## a-Si$_3$N$_4$ with 4.3 NH$_2$/nm² and 4.3 NH/nm², reaction N-H* + MoCp2H2 → N-MoH(C5H5)2* + H2 (MoCp2H2 = bis(cyclopentadienyl)dihydridomolybdenum) at a full inhibitor layer of acetylacetone (enol) (bound by Hacac + NH2* → C5H7O2* + NH3; 3.4 per nm²), 1.16 nm² cell, gas at 10 Pa
transition-state theory on optB88-vdW//r2SCAN+rVV10 results
remark: not checked against measurements; from a constrained structure, not a true saddle; its edge-sharing tetrahedra may be unusually reactive; its electronic state is in doubt; one patch of a glass that a learned potential made; the slab has a lower form; with estimated vibrations
log10 of the rate constant of the reaction from the adsorbed state in s⁻¹ (250 °C): -49.9

## zinc-blende ZnS in F-43m, Sn on Zn's site, net spin 1 μB at charge +1 and 0 μB at charge 0
HSE06 results
remark: such energies were too low in their lab check
vertical emission energy if radiative (electron capture at charge +1): 0.94 eV
vertical photoionization energy (electron release from charge 0): 2.18 eV
vertical emission energy if radiative (hole capture at charge 0): 1.20 eV
vertical photoionization energy (hole release from charge +1): 2.44 eV